Simulation summary

Calculations on a sheet of AlGaSeS with PBE (remark: doubtful: the cell and its end members may not have kept one structure) yield a mixing energy relative to isostructural Al2SeS and Ga2SeS sheets of -25.78 meV atom⁻¹.